We ran r2SCAN+rVV10 on Sr4SiAs4 [P-43n] and found that its surface energy γ of the (001) face with its energetically favored termination is 0.68 J/m².
When the hafnium niobium gallium carbide HfNbGaC [P-3m1] (face: (0 0 1)) is calculated with r2SCAN meta-GGA, the surface energy γ of the (001) face with its energetically favored termination is 1.85 J/m² and the electron work function ϕ of the (001) facet in its energetically favoured termination is 4.33 eV.
We ran r2SCAN meta-GGA on PbSn(BO3)2 [R-3] (face: (0 0 1)) and found that its surface energy γ of the (001) face with its energetically favored termination is 0.46 J/m².
When the barium nickel niobium oxide Ba3NiNb2O9 [P-3m1] (face: (0 0 1)) is calculated with r2SCAN meta-GGA, the surface energy γ of the (001) face with its energetically favored termination is 1.03 J/m².